{"formula": "low-density amorphous InGaZnO4 (4.75 g/cm³) with one O atom replaced by F", "case": "at an O site originally bonded to Zn at 2.06 Å, In at 2.07 Å, In at 2.09 Å", "xc": "HSE06 hybrid DFT", "remark": "a learned potential made the glass; not checked against measurements; one site in one model", "Fermi level, counted upwards from the conduction band minimum, at which the ion takes two electrons and parts into a neutral O vacancy and a distant ion (charge +1) [eV]": -0.34}